Calculated properties

- amorphous SiO2 with 4.1 OH per nm², isopropoxodimethylaluminium adsorbed on a full inhibitor layer of bis(dimethylamino)dimethylsilane (bound by SiMe2(NMe2)2 + H* → SiC4H12N* + C2H7N; 2.1 per nm²), less one molecule per cell,, 1.45 nm² cell: transition-state theory on HSE06-D3(BJ)//r2SCAN+rVV10 (remark: not checked against measurements; one patch of a glass that a learned potential made; the reference layer relaxed to a lower form; the slab has a lower form; with estimated vibrations) activation energy of non-dissociative desorption at 250 °C (Arrhenius) 1.54 eV, log10 of the rate coefficient for molecular desorption in s⁻¹ at 150 °C 0.9, log10 of the rate coefficient for molecular desorption in s⁻¹ at 250 °C 4.4, log10 of the rate coefficient for molecular desorption in s⁻¹ at 350 °C 6.7